r²SCAN+rVV10 gives a tetragonal ZnGa2Se4(100)/rhombohedral La4Ti3O12(10-14) junction a work per unit area to separate the interface into two free surfaces of 1.11 J/m^2, a closest atomic contact across the interface of 1.83 angstrom and an interfacial dipole of 1.62 eV.

r²SCAN with HSE06 band edges predicts that crystalline MoNb on amorphous HfO2 with 4.5 O/nm² between them (remark: a learned potential made the glass; doubtful) has a Schottky barrier Φ_p of 3.772 eV.

r²SCAN+rVV10 with HSE06 band edges gives the hexagonal SrAgP(10-10)/zinc-blende ZnTe(100) heterojunction a valence-band edge of SrAgP above that of ZnTe of 0.91 eV and a conduction-band edge of SrAgP above that of ZnTe of -0.18 eV.

r²SCAN with HSE06 band edges predicts that a TiCu2Al contact on GaN(000-1) (remark: this method failed its lab check) has a Schottky barrier Φ_n of 1.15 eV and a Schottky barrier Φ_p of 2.00 eV.